Computed values

amorphous gallium zinc oxide with an atomic Ga:Zn ratio of 1:5, O atom (bonded to 2 Ga and 1 Zn; 3.72 Å from the defect) at an O vacancy (charge +2; the missing O was bonded to 1 Ga and 3 Zn; nearest metals Zn at 2.2 Å, Zn at 2.4 Å, Zn at 2.8 Å, Ga at 2.9 Å and Ga at 3.1 Å) by r2SCAN meta-GGA (remark: not checked against measurements; a learned potential made the glass; includes a lasting rearrangement of the glass; without the cell's charged background, about 0.2 eV higher per unit of positive charge; with the core hole its sign may differ) -> O 1s binding energy shift in the initial-state approximation, relative to the O mean in the pristine film 0.09 eV, initial-state O 1s core-level binding energy shift relative to the same atom in the defect-free structure -0.09 eV
bare GaN(10-10), surface N atom (bonded to 3 Ga, and to C of the adsorbate; level with the adsorbate-free surface's top heavy atom) beside intact adsorbed C2H4, coverage 1.01 per nm² by r2SCAN+rVV10 -> distance from N to its nearest bonded Ga neighbour 1.91 angstrom, longest N–Ga bond length 2.02 angstrom, N–C bond length to the adsorbate 1.52 angstrom
reaction Ta(CH3)3Cl2(g) + H2(g) + NH3(g) → TaN(s) + 3 CH4(g) + 2 HCl(g) by RPBE//rev-vdW-DF2 (remark: this method missed its lab check, putting depositions too far uphill) -> reaction energy without zero-point or thermal corrections -2.23 eV, thermodynamic driving force as ΔG of reaction at 200 °C, each gas at 1 bar -3.12 eV, thermodynamic driving force as ΔG of reaction at 300 °C, each gas at 1 bar -3.29 eV, thermodynamic driving force as ΔG of reaction at 400 °C, each gas at 1 bar -3.46 eV
otherwise H-covered AlN(0001)-(2×2) N-adatom surface, reaction C2H5* + H* → C2H6(g) (recombinative desorption) at an adatom and the nearest rest atom (N-C2H5 and Al-H), 1.00 nm² cell by r2SCAN+rVV10 (remark: not checked against measurements) -> ΔE<sub>rxn</sub> (separated products) 1.88 eV, ΔE<sub>rxn</sub> (adsorbed products, before desorption) 1.43 eV, desorption energy of the gaseous product 0.45 eV
Ti<sub>2</sub>AlN (space group P6<sub>3</sub>/mmc), cadmium diffusion by exchange with a vacancy, on Al's site, paired with a vacancy of Al by optB86b-vdW on r2SCAN geometries (remark: the same calculation in r2SCAN missed its lab check) -> diffusion activation energy at constant vacancy concentration 0.67 eV
a single Ru adatom on Cu(111) with Ag in a quarter of its top layer by transition-state theory on RPBE with r2SCAN+rVV10's prefactor (remark: not checked against measurements; the added element's arrangement is assumed; the prefactor is assumed, and may be tenfold off) -> k<sub>ex</sub> per path, adatom ↔ surface atom (T = 25 °C) 0.23 s⁻¹, k<sub>ex</sub> per path, adatom ↔ surface atom (T = 100 °C) 99 s⁻¹, k<sub>ex</sub> per path, adatom ↔ surface atom (T = 250 °C) 98000 s⁻¹, k<sub>ex</sub> per path, adatom ↔ surface atom (T = 400 °C) 4.5e+06 s⁻¹
TiN (space group Fm-3m), open step along [11-2] on the Ti-ended (111) surface, unreconstructed, one layer high, from the vicinal (7 11 9) surface with terraces 13.4 Å wide, second lowest-energy edge termination in PBEsol at midway chemical potentials, whose least coordinated atom is Ti with 2 neighbours, stoichiometric, for the Ti atom with 2 neighbours within 2.53 Å by DFT (PBEsol) -> displacement Δz from the ideal bulk site along the outward normal of the vicinal surface -0.20 angstrom, average relative bond-length change Δd/d<sub>bulk</sub> -7.0 %, ε<sub>d</sub> − E<sub>F</sub> (occupied states only) -2.15 eV
Be-substituted GaSb (F-43m, 1.56% Be occupancy on the Ga site, 2.7×10²⁰ cm⁻³), periodic array of neutral dopants, at the undoped r2SCAN+rVV10 lattice, no spin-orbit coupling by TASK on r2SCAN geometries (remark: the same calculation in HSE06 missed its lab check) -> increase in the optical absorption threshold energy 0.323 eV, optical (conductivity) effective mass of holes 0.295 m_e, ω<sub>p</sub> (unscreened) 1.13 eV
amorphous indium zinc oxide with an atomic In:Zn ratio of 1:2, O atom (bonded to 2 In and 2 Zn; 2.53 Å from the defect) at an O vacancy (charge +2; the missing O was bonded to 1 In and 3 Zn; nearest metals Zn at 1.8 Å, In at 2.5 Å, Zn at 2.5 Å, Zn at 2.6 Å and In at 3.3 Å) by LAK on r2SCAN geometries (remark: such values missed their lab check; a learned potential made the glass; includes a lasting rearrangement of the glass) -> electric quadrupole coupling constant C_Q of the O-17 nucleus 3.20 MHz
(2×2) reconstruction of clean GaAs(111)A, reaction Sb2(g) → Sb2* (adsorption of a growth species), 1.66 nm² cell by rev-vdW-DF2//r2SCAN+rVV10 (remark: not checked against measurements) -> reaction energy for adsorption (negative if exothermic) -1.35 eV
F-decorated V_O near the interface between Al<sub>2</sub>O<sub>3</sub> and In<sub>0.5</sub>Ga<sub>0.5</sub>As(110), 0.3 Å into the amorphous Al2O3 from interface 1, the upper (110) face of In0.5Ga0.5As against Al2O3 by HSE06 hybrid DFT (remark: one site in one model; shallow levels aren't counted) -> charge state stable throughout the band gap of In<sub>0.5</sub>Ga<sub>0.5</sub>As 1 e
sinoite (Si<sub>2</sub>N<sub>2</sub>O), substitutional nickel on the silicon site (NiSi), charge -1, spin 3/2, about C1 symmetry, nucleus: Ni with 1 O at 1.78 Å and 3 N at 1.87 to 1.88 Å, part of the defect and with the most spin by r2SCAN on HSE06 geometries (remark: transition-metal guests' couplings missed their lab check; the orbital term is left out, and may be large) -> dipolar hyperfine parameter T for ⁶¹Ni (A<sub>∥</sub> = A<sub>iso</sub> + 2T) -8.76 MHz